Computed values

- ZrTa2Zn (Pmma, orthorhombic): r2SCAN calculated density 11.83 g/cm3, E_compound − E_competing phases 12 meV per atom, cohesion energy 5.92 eV per atom, N(EF) 0.74 per eV per atom
- SrNb (P2_1/c, monoclinic): r2SCAN calculated density 4.17 g/cm3, E_compound − E_competing phases 59 meV per atom, cohesion energy 4.05 eV per atom, N(EF) 0.90 per eV per atom
- LaTiVO6 (Cm): r2SCAN calculated density 4.72 g/cm3, E_compound − E_competing phases 122 meV per atom, cohesion energy 6.55 eV per atom
- CrAl4C4 (P2_1/m, monoclinic): PBEsol calculated density 3.56 g/cm3, E_compound − E_competing phases 201 meV per atom, N(EF) 0.29 per eV per atom
- perovskite-type RbNbO3 (Amm2, orthorhombic): r2SCAN calculated density 5.45 g/cm3, E_compound − E_competing phases 28 meV per atom, cohesion energy 5.84 eV per atom
- Cu2MoO6 (P-1, triclinic): r2SCAN calculated density 4.13 g/cm3, E_compound − E_competing phases 48 meV per atom, cohesion energy 4.61 eV per atom
- BaCoInO4 (P-1, triclinic): r2SCAN+U calculated density 6.61 g/cm3, E_compound − E_competing phases 94 meV per atom
- Ge2SeS (P2_1/m, monoclinic): rev-vdW-DF2 calculated density 4.86 g/cm3, E_compound − E_competing phases 18 meV per atom
- PbAuScO5 (P42_12, tetragonal), spin-restricted: r2SCAN+rVV10 calculated density 9.40 g/cm3, cohesion energy 4.80 eV per atom, N(EF) 0.036 per eV per atom
- Sr2O(O3) (Cm, monoclinic): r2SCAN calculated density 4.19 g/cm3, E_compound − E_competing phases 199 meV per atom, cohesion energy 4.39 eV per atom; vs measured: Sr2O(O3) (I4/mmm): density 4.78 g/cm³
- Ta37Si13 (Cmm2), no spin: r2SCAN+rVV10 calculated density 14.24 g/cm3, cohesion energy 7.86 eV per atom, N(EF) 0.58 per eV per atom
- Na4MgWO6 (Fdd2, orthorhombic): r2SCAN+rVV10 calculated density 4.97 g/cm3, E_compound − E_competing phases 17 meV per atom, cohesion energy 4.98 eV per atom
- SiSO4 (P1, triclinic): r2SCAN+rVV10 calculated density 2.74 g/cm3
- SO (P2_12_12_1, orthorhombic): r2SCAN+rVV10 calculated density 2.09 g/cm3, E_compound − E_competing phases 16 meV per atom, cohesion energy 3.75 eV per atom
- Ba2NiSeO6 (R-3m, rhombohedral): r2SCAN+U calculated density 6.35 g/cm3, E_compound − E_competing phases 63 meV per atom
- K3Ta2TcO8F (Cmcm, orthorhombic): r2SCAN calculated density 6.16 g/cm3, E_compound − E_competing phases 39 meV per atom, cohesion energy 5.86 eV per atom
- Pd3Sc2S6 (I-43m): r2SCAN+rVV10 calculated density 3.92 g/cm3, E_compound − E_competing phases 84 meV per atom, cohesion energy 4.82 eV per atom
- GeReS3 (P1, triclinic): vdW-DF-cx calculated density 5.81 g/cm3, E_compound − E_competing phases 46 meV per atom
- GdCu3O3 (Pccn): r2SCAN calculated density 6.76 g/cm3, E_compound − E_competing phases 35 meV per atom, cohesion energy 5.09 eV per atom
- TaRh6Sb (P4/mmm, tetragonal): r2SCAN calculated density 12.93 g/cm3, cohesion energy 5.86 eV per atom, N(EF) 0.506 per eV per atom
- CaAlC2 (P2_1/m, monoclinic): r2SCAN+rVV10 calculated density 2.76 g/cm3, E_compound − E_competing phases 97 meV per atom, cohesion energy 5.57 eV per atom
- ScInHfS5 (P-1, triclinic): r2SCAN+rVV10 calculated density 4.55 g/cm3, E_compound − E_competing phases 62 meV per atom, cohesion energy 5.16 eV per atom
- IrAsO5 (C2/m, monoclinic): r2SCAN+rVV10 calculated density 6.28 g/cm3, E_compound − E_competing phases 176 meV per atom, cohesion energy 4.44 eV per atom, N(EF) 0.17 per eV per atom
- Ti7Ge (Pnma, orthorhombic): r2SCAN calculated density 4.99 g/cm3, E_compound − E_competing phases 19 meV per atom, cohesion energy 4.82 eV per atom, N(EF) 0.79 per eV per atom